Computed values

At the PET-OMat-S (machine-learned potential) level, the (10-10) surface of Bi2AsTe [R-3m] (3.9 Å film) shows a surface energy of 0.35 J/m2.
At the DFT-HSE06 level, a 2D sheet of ZrTi2Te6 [P-31m] (1 layer) (remark: doubtful: it includes the strain energy of another functional's geometry) shows an energy of formation of -0.90 eV/atom.
According to DFT-HSE06, the neutral point defect O_{i} in TlGeVCl6 [P312] (27-atom cell) (remark: doubtful) has a calculated widest gap near the Fermi level of 0.877 eV.
At the HSE12s level, CoPd4Al5(1 0 1) surface [P4/mmm] (8.7 Å film) shows a net moment of 0.13 μB/atom.
At the DFT-r2SCAN level, Hf3Zr2TiAg6 [Cmm2] shows a volume of 19.2 Å³/atom.
At the DFT-PBEsol level, La2Rh3Ge [P6_3/mmc] shows a lowest optical phonon at the zone centre (negative if imaginary) of 45.53 cm⁻¹.
According to N12, Cd substituting for Si in Hf2Si [I4/mcm] (12.5% Cd) has a density of states within about 0.4 eV of the Fermi level of 0.643 states/eV per atom.
At the DFT-r2SCAN level, Sr2MnGe2OS6 [P-421m] (remark: not the ground state) shows a largest spin moment on one atom of 4.336 μB.